Relaxed structures from a DFT study of O on As's site at the Al core of the 30° Shockley partial in AlAs (F-43m)

They can include metastable forms and reference structures, such as a clean host or a free molecule. Learned potentials proposed many of the starting structures, and made any amorphous part.

The defect in the perfect supercell (Al288As287O, charge +1), relaxed in r2SCAN:
576
Lattice="20.8685 -19.675 0 20.8685 19.675 0 0 0 16.0646" pbc="T T T"
As 20.87 -17.216 -0.001
Al 23.192 -16.396 0
As 23.186 -13.938 0.001
Al 18.547 -13.12 0
Al 25.505 -13.12 0.002
As 18.546 -10.661 0
As 25.5 -10.662 0.003
Al 13.911 -9.84 -0.001
Al 20.864 -9.839 0.002
Al 27.817 -9.848 0.006
As 13.911 -7.381 0
As 20.863 -7.379 0.002
As 27.799 -7.393 0.01
Al 9.276 -6.561 0
Al 16.229 -6.558 0.001
Al 23.181 -6.56 0.003
Al 30.105 -6.574 0.004
As 9.276 -4.101 0.001
As 16.23 -4.098 0.001
As 23.185 -4.101 0.001
Al 4.643 -3.28 0.001
Al 11.594 -3.279 0.001
Al 18.547 -3.276 0.002
Al 25.503 -3.283 0.001
As 4.641 -0.821 0
As 11.594 -0.819 0.001
As 18.547 -0.816 0.002
As 39.422 -0.819 0.001
Al 0.012 0.003 -0.001
Al 6.961 0.001 0.001
Al 13.912 0.004 0.002
Al 20.865 0.002 0.001
Al 34.75 -0.025 0.016
As 6.959 2.461 0.002
As 13.911 2.465 0.003
As 20.866 2.461 0.002
Al 9.277 3.283 0.003
Al 16.227 3.289 0.003
Al 23.184 3.279 0
Al 37.095 3.27 0.002
As 9.275 5.744 0.004
As 23.186 5.738 0.002
As 16.225 5.753 0.004
Al 11.592 6.566 0.006
Al 18.547 6.56 0.005
Al 25.505 6.555 -0.001
As 11.59 9.029 0.01
As 18.548 9.021 0.009
As 25.506 9.014 0.001
Al 20.869 9.835 0.005
Al 27.826 9.831 -0.001
Al 13.896 9.872 0.001
As 13.886 12.342 0.004
As 20.87 12.296 0.006
As 27.826 12.291 0.001
Al 16.22 13.078 0.011
Al 23.192 13.114 0.002
As 23.19 15.574 0.001
Al 18.583 16.401 0.01
As 37.112 -4.125 0.051
Al 31.341 -0.097 1.93
Al 19.713 -16.394 2.008
As 19.708 -13.937 2.008
As 26.664 -13.938 2.011
Al 15.069 -13.122 2.006
Al 22.028 -13.117 2.009
As 15.069 -10.663 2.007
As 22.024 -10.658 2.009
As 28.981 -10.659 2.014
Al 17.387 -9.839 2.008
Al 24.343 -9.84 2.011
Al 31.297 -9.835 2.018
As 10.434 -7.383 2.008
As 17.387 -7.379 2.009
As 24.338 -7.38 2.012
As 31.302 -7.377 2.009
Al 12.752 -6.56 2.008
Al 19.705 -6.557 2.01
Al 26.654 -6.562 2.016
Al 33.634 -6.574 2.048
As 5.798 -4.103 2.009
As 12.753 -4.1 2.009
As 19.707 -4.097 2.01
As 26.686 -4.104 1.996
As 33.621 -4.123 1.962
Al 8.118 -3.281 2.009
Al 15.07 -3.277 2.009
Al 22.025 -3.278 2.008
Al 29.013 -3.293 1.983
Al 35.916 -3.275 2.039
As 1.163 -0.82 2.008
As 8.117 -0.821 2.009
As 15.07 -0.817 2.01
As 22.026 -0.819 2.008
As 28.998 -0.838 1.987
As 35.946 -0.823 2.005
Al 3.484 0 2.008
Al 10.436 0.001 2.01
Al 17.387 0.006 2.01
Al 24.344 -0.001 2.005
Al 38.264 0.004 2.011
As 31.321 2.385 1.971
As 3.48 2.458 2.009
As 10.434 2.462 2.01
As 17.386 2.467 2.011
As 24.345 2.458 2.006
As 38.261 2.458 2.006
Al 5.8 3.278 2.01
Al 12.752 3.284 2.011
Al 19.706 3.282 2.011
Al 26.663 3.275 2.002
Al 33.617 3.264 1.998
As 12.75 5.746 2.013
As 19.706 5.742 2.014
As 26.665 5.733 2.006
As 33.62 5.723 2.002
Al 28.985 6.547 2.003
Al 8.115 6.557 2.013
Al 15.065 6.574 2.011
Al 22.025 6.558 2.01
As 15.06 9.04 2.009
As 22.026 9.018 2.013
As 28.985 9.007 2.007
Al 17.385 9.836 2.018
Al 24.347 9.834 2.01
Al 31.302 9.832 2.006
As 17.389 12.298 2.022
As 24.347 12.294 2.011
Al 19.712 13.11 2.014
Al 26.668 13.112 2.009
As 19.715 15.571 2.019
Al 22.038 16.397 2.01
As 20.871 -17.215 4.015
Al 23.191 -16.395 4.017
As 16.231 -13.938 4.014
As 23.186 -13.937 4.017
Al 18.55 -13.115 4.016
Al 25.506 -13.119 4.018
As 11.593 -10.666 4.013
As 18.548 -10.657 4.016
As 25.502 -10.659 4.019
Al 13.911 -9.84 4.014
Al 20.866 -9.836 4.017
Al 27.82 -9.842 4.02
As 13.911 -7.381 4.016
As 20.864 -7.377 4.018
As 27.821 -7.382 4.019
Al 9.275 -6.562 4.016
Al 16.229 -6.557 4.017
Al 23.182 -6.558 4.019
Al 30.14 -6.569 4.014
As 9.275 -4.102 4.017
As 16.23 -4.097 4.017
As 23.194 -4.098 4.012
As 30.147 -4.109 4.006
As 37.103 -4.104 4.022
Al 4.642 -3.282 4.017
Al 11.594 -3.279 4.017
Al 18.547 -3.274 4.018
Al 25.515 -3.282 4.003
Al 32.46 -3.291 3.973
As 4.64 -0.823 4.016
As 11.594 -0.819 4.018
As 18.546 -0.813 4.019
As 25.513 -0.823 4.007
As 32.47 -0.837 3.988
As 39.423 -0.82 4.014
Al 0.007 0.002 4.016
Al 6.96 -0.002 4.017
Al 13.911 0.003 4.018
Al 20.865 0.003 4.016
Al 27.833 -0.009 3.997
Al 34.78 0 4.008
As 27.83 2.448 4.003
As 6.957 2.457 4.018
As 13.91 2.464 4.02
As 20.865 2.463 4.019
As 34.783 2.456 4.008
Al 30.156 3.243 3.982
Al 9.275 3.278 4.019
Al 16.227 3.289 4.02
Al 23.184 3.279 4.015
Al 37.101 3.281 4.013
As 9.273 5.737 4.021
As 23.184 5.738 4.019
As 30.151 5.708 4
As 16.224 5.751 4.022
Al 11.59 6.558 4.023
Al 18.545 6.561 4.023
Al 25.504 6.555 4.014
Al 32.462 6.55 4.008
As 11.589 9.017 4.025
As 18.545 9.021 4.026
As 25.505 9.014 4.018
Al 13.909 9.829 4.034
Al 20.866 9.836 4.022
Al 27.826 9.83 4.015
As 20.867 12.296 4.024
As 27.825 12.29 4.017
Al 16.227 13.11 4.033
Al 23.189 13.114 4.019
As 23.189 15.573 4.019
Al 18.552 16.398 4.022
As 13.914 12.285 4.054
Al 19.714 -16.392 6.022
As 19.71 -13.935 6.023
As 26.664 -13.938 6.027
Al 15.072 -13.115 6.021
Al 22.029 -13.115 6.025
As 15.072 -10.658 6.023
As 22.026 -10.657 6.025
As 28.981 -10.659 6.029
Al 17.39 -9.835 6.024
Al 24.344 -9.838 6.026
As 10.434 -7.384 6.024
As 17.389 -7.376 6.025
As 24.343 -7.379 6.026
As 31.298 -7.382 6.029
Al 12.752 -6.559 6.024
Al 19.706 -6.555 6.026
Al 26.661 -6.562 6.024
Al 33.613 -6.565 6.049
As 5.798 -4.104 6.026
As 12.753 -4.099 6.025
As 19.71 -4.095 6.024
As 26.666 -4.102 6.018
As 33.624 -4.105 5.997
Al 8.117 -3.282 6.025
Al 15.071 -3.276 6.026
Al 22.03 -3.278 6.02
Al 28.98 -3.281 6.006
Al 35.94 -3.277 6.022
As 1.164 -0.821 6.022
As 8.117 -0.822 6.026
As 15.07 -0.815 6.027
As 22.029 -0.818 6.022
As 28.986 -0.825 6.011
As 35.946 -0.82 6.013
Al 3.484 0 6.024
Al 10.435 0 6.026
Al 17.386 0.011 6.028
Al 24.348 -0.001 6.015
Al 31.3 -0.004 5.99
Al 38.264 0.006 6.019
As 3.48 2.458 6.024
As 10.434 2.459 6.028
As 17.383 2.474 6.032
As 24.349 2.457 6.02
As 31.307 2.451 6.008
As 38.263 2.461 6.02
Al 5.799 3.278 6.026
Al 12.751 3.281 6.029
Al 19.705 3.284 6.028
Al 26.668 3.273 6.012
Al 33.622 3.281 6.012
As 12.75 5.742 6.031
As 19.703 5.744 6.032
As 26.668 5.731 6.019
As 33.623 5.737 6.019
Al 28.989 6.541 6.01
Al 8.114 6.556 6.028
Al 15.068 6.562 6.038
Al 22.024 6.558 6.027
As 15.067 9.021 6.046
As 22.023 9.018 6.031
As 28.987 9.003 6.019
Al 10.43 9.832 6.032
Al 17.386 9.837 6.037
Al 24.345 9.834 6.026
Al 31.303 9.832 6.021
As 17.388 12.299 6.04
As 24.344 12.294 6.028
Al 19.709 13.115 6.033
Al 26.666 13.111 6.026
As 19.71 15.575 6.027
Al 22.032 16.396 6.026
As 20.872 -17.214 8.03
Al 23.193 -16.394 8.032
As 16.233 -13.934 8.029
As 23.188 -13.936 8.033
Al 18.552 -13.113 8.031
Al 25.507 -13.117 8.034
As 11.594 -10.661 8.031
As 18.549 -10.655 8.032
As 25.503 -10.658 8.035
Al 13.912 -9.838 8.031
Al 20.868 -9.836 8.033
Al 27.821 -9.842 8.036
As 13.912 -7.379 8.033
As 20.866 -7.377 8.034
As 27.82 -7.38 8.034
Al 9.276 -6.562 8.032
Al 16.23 -6.556 8.033
Al 23.184 -6.559 8.033
Al 30.136 -6.566 8.031
As 9.276 -4.102 8.033
As 16.231 -4.096 8.033
As 23.185 -4.099 8.031
As 30.14 -4.103 8.022
As 37.099 -4.099 8.034
Al 4.641 -3.282 8.034
Al 11.595 -3.279 8.034
Al 18.549 -3.274 8.032
Al 25.501 -3.279 8.022
Al 32.448 -3.271 7.984
As 4.64 -0.822 8.033
As 11.594 -0.818 8.035
As 18.549 -0.814 8.033
As 25.505 -0.821 8.027
As 32.465 -0.818 8.008
As 39.426 -0.818 8.025
Al 0.011 0.004 8.029
Al 6.96 -0.001 8.034
Al 13.912 0.006 8.036
Al 20.868 0.002 8.03
Al 27.82 0 8.015
Al 34.781 0.014 8.004
As 6.957 2.459 8.034
As 13.91 2.467 8.039
As 20.868 2.462 8.033
As 27.826 2.456 8.025
As 34.784 2.465 8.022
Al 9.276 3.28 8.036
Al 16.225 3.296 8.044
Al 23.187 3.278 8.029
Al 30.143 3.274 8.015
Al 37.105 3.285 8.025
As 9.274 5.74 8.037
As 23.187 5.737 8.033
As 30.146 5.73 8.026
Al 11.591 6.56 8.039
Al 18.544 6.564 8.042
Al 25.507 6.553 8.028
Al 32.463 6.556 8.027
As 11.591 9.021 8.042
As 18.541 9.025 8.048
As 25.507 9.013 8.032
Al 20.864 9.837 8.041
Al 27.828 9.827 8.029
As 20.863 12.298 8.043
As 27.827 12.288 8.032
Al 16.226 13.112 8.048
Al 23.186 13.114 8.037
As 23.187 15.574 8.034
Al 18.553 16.401 8.031
As 16.219 5.762 8.057
Al 13.907 9.842 8.055
As 13.904 12.305 8.066
Al 19.718 -16.389 10.038
As 19.711 -13.933 10.04
As 26.666 -13.936 10.043
Al 15.073 -13.116 10.037
Al 22.031 -13.114 10.041
As 15.071 -10.658 10.04
As 22.027 -10.656 10.042
As 28.98 -10.655 10.046
Al 10.435 -9.842 10.039
Al 17.389 -9.836 10.04
Al 24.345 -9.838 10.043
As 10.435 -7.382 10.04
As 17.388 -7.377 10.041
As 24.343 -7.379 10.043
As 31.296 -7.378 10.044
Al 12.753 -6.559 10.041
Al 19.706 -6.556 10.041
Al 26.66 -6.565 10.04
As 5.799 -4.103 10.041
As 12.754 -4.099 10.041
As 19.707 -4.096 10.041
As 26.654 -4.104 10.037
As 33.643 -4.111 10.011
Al 8.119 -3.28 10.041
Al 15.072 -3.276 10.041
Al 22.025 -3.277 10.039
Al 28.958 -3.275 10.01
Al 35.95 -3.239 10.019
As 1.164 -0.819 10.039
As 8.118 -0.82 10.042
As 15.071 -0.816 10.043
As 22.026 -0.819 10.04
As 28.98 -0.82 10.032
As 35.956 -0.799 10.01
Al 3.486 0.001 10.04
Al 10.437 0.003 10.043
Al 17.389 0.006 10.042
Al 24.343 0 10.035
Al 31.288 0.01 10
Al 38.282 0.015 10.028
As 3.481 2.459 10.041
As 10.436 2.465 10.044
As 17.388 2.467 10.046
As 24.346 2.458 10.038
As 31.305 2.46 10.032
As 38.265 2.467 10.035
Al 5.801 3.28 10.042
Al 12.753 3.289 10.047
Al 19.708 3.282 10.043
Al 26.663 3.277 10.034
Al 33.625 3.281 10.03
As 19.708 5.742 10.046
As 26.666 5.734 10.038
As 33.623 5.736 10.037
Al 28.986 6.549 10.037
Al 8.116 6.559 10.045
Al 22.028 6.557 10.042
As 22.028 9.017 10.045
As 28.986 9.009 10.039
Al 10.429 9.834 10.049
Al 24.348 9.833 10.041
As 24.348 12.293 10.042
Al 26.669 13.111 10.04
As 19.709 15.574 10.039
Al 22.035 16.397 10.043
Al 33.615 -6.582 10.085
As 12.751 5.753 10.051
Al 15.058 6.599 10.067
As 15.043 9.076 10.096
Al 17.378 9.844 10.056
As 17.375 12.306 10.064
Al 19.703 13.113 10.053
Al 32.261 -3.161 11.73
As 20.872 -17.213 12.047
Al 23.194 -16.393 12.049
As 16.231 -13.938 12.046
As 23.188 -13.935 12.05
Al 18.551 -13.116 12.047
As 11.594 -10.664 12.048
As 18.547 -10.658 12.049
Al 13.911 -9.839 12.048
Al 20.866 -9.837 12.049
As 13.911 -7.38 12.049
As 20.864 -7.378 12.049
Al 9.277 -6.561 12.049
Al 16.229 -6.557 12.049
Al 23.181 -6.559 12.05
As 9.276 -4.101 12.049
As 16.23 -4.098 12.05
As 23.184 -4.1 12.048
As 37.096 -4.111 12.022
Al 4.644 -3.28 12.049
Al 11.595 -3.278 12.049
Al 18.548 -3.276 12.049
Al 25.499 -3.278 12.049
As 4.642 -0.82 12.048
As 25.503 -0.821 12.045
As 32.471 -0.792 12.048
As 39.425 -0.815 12.042
Al 0.016 0.006 12.047
Al 6.962 0.002 12.05
Al 20.866 0.002 12.048
Al 27.817 0 12.044
Al 34.804 0.008 12.004
As 27.823 2.455 12.044
As 34.782 2.457 12.044
Al 23.185 3.279 12.047
Al 30.141 3.266 12.047
Al 37.104 3.282 12.041
As 23.187 5.738 12.05
As 30.146 5.725 12.046
Al 25.506 6.555 12.047
Al 32.462 6.553 12.047
As 25.507 9.014 12.049
Al 27.827 9.831 12.048
As 27.826 12.291 12.049
As 23.191 15.574 12.049
Al 18.579 16.407 12.048
Al 25.508 -13.116 12.052
As 25.504 -10.657 12.052
Al 27.823 -9.84 12.056
As 27.816 -7.378 12.054
Al 30.141 -6.597 12.061
As 30.094 -4.125 12.058
As 11.595 -0.818 12.05
As 18.547 -0.816 12.05
Al 13.912 0.005 12.051
As 6.961 2.463 12.05
As 13.912 2.466 12.053
As 20.867 2.461 12.05
Al 9.279 3.287 12.052
Al 16.228 3.29 12.053
As 9.279 5.75 12.054
As 16.227 5.754 12.058
Al 11.596 6.576 12.059
Al 18.549 6.561 12.055
As 11.593 9.044 12.063
As 18.548 9.022 12.057
Al 20.869 9.834 12.053
Al 13.879 9.944 12.111
As 20.87 12.296 12.054
Al 16.2 13.093 12.076
Al 23.192 13.114 12.05
As 13.832 12.454 12.193
As 28.979 -0.825 14.05
As 35.925 -0.795 14.049
Al 19.716 -16.395 14.055
As 19.707 -13.938 14.056
As 26.672 -13.929 14.059
Al 15.07 -13.121 14.056
Al 22.028 -13.118 14.058
As 15.07 -10.662 14.056
As 22.023 -10.659 14.058
As 28.997 -10.637 14.064
Al 17.388 -9.838 14.057
Al 24.342 -9.841 14.06
Al 31.317 -9.802 14.071
As 10.434 -7.383 14.057
As 17.387 -7.379 14.057
As 24.338 -7.381 14.058
As 31.319 -7.331 14.079
Al 12.752 -6.559 14.057
Al 19.705 -6.557 14.058
Al 26.654 -6.566 14.064
As 5.8 -4.102 14.057
As 12.753 -4.1 14.057
As 19.707 -4.098 14.058
As 26.659 -4.105 14.055
Al 8.119 -3.28 14.057
Al 15.071 -3.277 14.058
Al 22.024 -3.279 14.057
Al 28.967 -3.276 14.089
Al 36.288 -3.17 14.079
As 1.166 -0.819 14.056
As 8.118 -0.82 14.057
As 15.071 -0.817 14.059
As 22.025 -0.819 14.056
Al 3.488 0.003 14.057
Al 10.437 0.003 14.058
Al 17.388 0.006 14.059
Al 24.342 0 14.055
Al 31.298 -0.028 14.087
Al 38.289 0.011 14.053
As 31.307 2.431 14.052
As 3.484 2.462 14.057
As 10.436 2.464 14.059
As 17.387 2.467 14.06
As 24.345 2.458 14.055
As 38.257 2.461 14.053
Al 5.804 3.285 14.058
Al 12.753 3.286 14.06
Al 19.707 3.282 14.059
Al 26.662 3.276 14.054
Al 33.618 3.27 14.057
As 12.751 5.749 14.063
As 19.707 5.742 14.062
As 26.665 5.734 14.055
As 33.621 5.727 14.053
Al 28.985 6.549 14.055
Al 8.123 6.573 14.061
Al 15.065 6.578 14.062
Al 22.027 6.557 14.059
As 15.062 9.045 14.069
As 22.028 9.017 14.061
As 28.985 9.008 14.056
Al 17.389 9.835 14.066
Al 24.348 9.834 14.058
Al 31.303 9.833 14.056
As 17.392 12.298 14.067
As 24.348 12.294 14.059
Al 19.715 13.111 14.062
Al 26.669 13.113 14.057
As 19.714 15.574 14.059
Al 22.04 16.398 14.057
Al 33.529 -6.211 14.226
O 33.374 -4.465 14.512
Al 32.596 -3.574 15.834
As 30.185 -4.123 16.039
As 32.509 -1.025 15.978
As 16.227 -13.947 16.062
As 11.593 -10.665 16.063
As 25.504 -0.824 16.061
Al 27.819 -0.005 16.062
As 34.778 2.433 16.057
As 27.825 2.453 16.059
Al 30.147 3.261 16.06
As 30.146 5.721 16.06
Al 32.461 6.551 16.061
